PBEsol predicts that random substitution of ruthenium by argon in Ru [P63/mmc, no. 194] (3.1 defects per 100 lattice sites) has a density of 12.3 g/cm³ and a volume change from the perfect crystal with as many sites (uncertain by 0.5 points or more) of 1.5 %.
PBEsol predicts that amorphous Ru48Al12N40 (melt-quenched) (remark: some light atoms bonded to each other; not fully relaxed; a learned potential made the glass) has a density of 8.00 g/cm³.
PBEsol gives random substitution of copper by bromine in Cu [Fm-3m, no. 225] (5.8 defects per 100 lattice sites) a density of 8.94 g/cm³ and a volume change from the perfect crystal with as many sites (uncertain by 0.5 points or more) of 6.3 %.
PBEsol gives randomly placed N atoms on Ni sites in Ni2Al3 [P-3m1] (6.0 per 100 lattice sites, or 15% of the Ni sites) (remark: many defects may have changed form on relaxing) a density of 4.58 g/cm³ and a volume change from the perfect crystal with as many sites (uncertain by 0.5 points or more) of -0.4 %.
PBEsol predicts that random substitution of aluminum by silicon in Cu-Al compound CuAl2 [I4/mcm, no. 140] (Al-site fraction 9%, overall site fraction 6.2/100) has a density of 4.55 g/cm³ and a volume change from the perfect crystal with as many sites (uncertain by 0.5 points or more) of -1.0 %.
rev-vdW-DF2 gives solid Fe2(C4H8Se2)(CO)6 (C4H8Se2 has SMILES CC(C[Se-])C[Se-]) (molecular crystal, space group Pnma, Z = 4) a density of 2.202 g/cm³, a shortest lattice constant of 8.758 Å, a middle lattice constant of 9.891 Å, a longest lattice constant of 17.193 Å and a lowest optical phonon wavenumber at Γ of 10 cm-1.
PBEsol predicts that random substitution of molybdenum by hafnium in Mo [Im-3m, no. 229] (3.0 defects per 100 lattice sites) has a density of 10.7 g/cm³ and a volume change from the perfect crystal with as many sites (uncertain by 0.5 points or more) of 0.8 %.
rev-vdW-DF2 gives solid Zr(C12H24N3)2Cl2 (C12H24N3 has SMILES CC(C)N=C([N-]C(C)C)N1CCCCC1) (molecular crystal, sp. gr. P-1, Z(primitive) = 2, assumed isotypic with the Ti analogue) a density of 1.345 g/cm³.
r²SCAN+rVV10 gives tetragonal P42/nmc HfO2 with Sn substituting 6.25% of the cations (on a (001) polar-phase template at 0% epitaxial strain, in its own energetically favored orientation, one Hf30Sn2O64 quasirandom configuration) (remark: the tetragonal cell is distorted, and is tetragonal only on average) a density of 10.297 g/cm³ and an effective polar phonon frequency of 212 cm-1.
PBEsol predicts that random substitution of scandium by argon in Al-Sc compound Al3Sc [Pm-3m, no. 221] (Sc-site fraction 23%, overall site fraction 5.8/100) (remark: many defects may have changed form on relaxing) has a density of 2.92 g/cm³ and a volume change from the perfect crystal with as many sites (uncertain by 0.5 points or more) of 4.7 %.